DFT results

SrB2O4 (Pccn)
functional: G0W0@r2SCAN (with r2SCAN's spin-orbit coupling added)
minimum vertical band gap from one-shot GW with spin-orbit coupling: 8.67 eV
computed minimum direct gap minus fundamental gap from G0W0 with spin-orbit coupling: 0.00 eV

GaSi2P (R3m)
functional: G0W0@r2SCAN (with r2SCAN's spin-orbit coupling added)
minimum vertical band gap from one-shot GW with spin-orbit coupling: 2.11 eV
computed minimum direct gap minus fundamental gap from G0W0 with spin-orbit coupling: 0.48 eV

KZnGa3P4 (P3m1)
functional: G0W0@r2SCAN (with r2SCAN's spin-orbit coupling added)
minimum vertical band gap from one-shot GW with spin-orbit coupling: 2.01 eV
computed minimum direct gap minus fundamental gap from G0W0 with spin-orbit coupling: 0.20 eV

PbMg2O4 (Imma)
functional: G0W0@r2SCAN (with r2SCAN's spin-orbit coupling added)
minimum vertical band gap from one-shot GW with spin-orbit coupling: 3.15 eV
computed minimum direct gap minus fundamental gap from G0W0 with spin-orbit coupling: 0.00 eV